DFT results

cobalt in P6₃/mmc, cleavage fracture along a (0001) sheet of O_i defects, 4.78 O per nm² or 1 per 4 primitive cells of the plane, neutral cell, cut between atomic planes 1.98 Å apart | DFT-PBEsol | rigid separation energy in the large-separation limit 3.282 J m⁻²
AlN in P63mc, cleavage on the (10-14) plane, wurtzite structure, cut between atomic planes 0.38 Å apart, with Al outermost on both sides | DFT-r2SCAN | rigid decohesion energy at an opening of 0.15 Å 0.222 J m⁻² | rigid decohesion energy at an opening of 0.3 Å 0.760 J m⁻² | rigid decohesion energy at an opening of 0.45 Å 1.468 J m⁻² | rigid decohesion energy at an opening of 0.6 Å 2.251 J m⁻² | rigid decohesion energy at an opening of 0.8 Å 3.302 J m⁻² | rigid decohesion energy at an opening of 1.05 Å 4.506 J m⁻²
Mo in Im-3m, cleavage through a sheet of Ir on Mo sites in the (100) plane, 2.52 Ir per nm² or 1 per 4 primitive cells of the plane, neutral cell, cut between atomic planes 1.58 Å apart | DFT-r2SCAN (remark: r2SCAN probably overstates the clean faces' magnetism) | rigid separation energy in the large-separation limit 6.995 J m⁻²
copper in Fm-3m, decohesion at a (111) layer of tin atoms substituting for copper, 2.01 Sn per nm² or 1 per 9 primitive cells of the plane, neutral cell, cut between atomic planes 2.06 Å apart | DFT-r2SCAN | rigid decohesion energy at an opening of 0.25 Å 0.263 J m⁻² | rigid decohesion energy at an opening of 0.45 Å 0.644 J m⁻² | rigid decohesion energy at an opening of 0.65 Å 1.037 J m⁻² | rigid decohesion energy at an opening of 0.9 Å 1.471 J m⁻² | rigid decohesion energy at an opening of 1.4 Å 2.087 J m⁻² | rigid decohesion energy at an opening of 2.2 Å 2.560 J m⁻²
silicon carbide in P6₃mc, brittle cleavage parallel to the (10-14) crystallographic plane, 4H polytype, cut between atomic planes 0.16 Å apart, with Si outermost on one side and C on the other | DFT-r2SCAN | rigid decohesion energy at an opening of 1.05 Å 6.108 J m⁻² | rigid decohesion energy at an opening of 1.4 Å 7.679 J m⁻² | rigid decohesion energy at an opening of 1.9 Å 8.751 J m⁻² | rigid decohesion energy at an opening of 2.6 Å 9.238 J m⁻² | rigid decohesion energy at an opening of 3.6 Å 9.344 J m⁻²
Cu-Au compound Cu₃Au in Pm-3m, brittle cleavage parallel to the (100) crystallographic plane, L12 structure, cut between atomic planes 1.87 Å apart, with Cu outermost on one side and Cu and Au on the other | DFT-r2SCAN | rigid decohesion energy at an opening of 0.15 Å 0.112 J m⁻² | rigid decohesion energy at an opening of 0.3 Å 0.337 J m⁻² | rigid decohesion energy at an opening of 0.45 Å 0.626 J m⁻² | rigid decohesion energy at an opening of 0.56 Å 0.855 J m⁻² | rigid decohesion energy at an opening of 0.6 Å 0.937 J m⁻² | rigid decohesion energy at an opening of 0.8 Å 1.341 J m⁻²
tantalum nitride in P-6m2, decohesion at a (10-10) layer of chromium atoms substituting for tantalum, WC-type structure, 2.95 Cr per nm² or 1 per 4 primitive cells of the plane, neutral cell, cut between atomic planes 1.70 Å apart, with N outermost on one side and Ta on the other | DFT-r2SCAN (remark: r2SCAN probably overstates the clean faces' magnetism) | rigid decohesion energy at an opening of 0.25 Å 0.586 J m⁻² | rigid decohesion energy at an opening of 0.45 Å 1.511 J m⁻² | rigid decohesion energy at an opening of 0.52 Å 1.864 J m⁻² | rigid decohesion energy at an opening of 0.65 Å 2.517 J m⁻² | rigid decohesion energy at an opening of 0.9 Å 3.660 J m⁻² | rigid decohesion energy at an opening of 1.4 Å 4.964 J m⁻²
molybdenum disilicide in I4/mmm, decohesion at a (001) layer of zirconium atoms substituting for molybdenum, C11b structure, 2.44 Zr per nm² or 1 per 4 primitive cells of the plane, neutral cell, cut between atomic planes 1.33 Å apart, with Si outermost on both sides | DFT-r2SCAN | rigid decohesion energy at an opening of 0.25 Å 0.379 J m⁻² | rigid decohesion energy at an opening of 0.45 Å 0.976 J m⁻² | rigid decohesion energy at an opening of 0.57 Å 1.374 J m⁻² | rigid decohesion energy at an opening of 0.65 Å 1.640 J m⁻² | rigid decohesion energy at an opening of 0.9 Å 2.431 J m⁻² | rigid decohesion energy at an opening of 1.4 Å 3.617 J m⁻²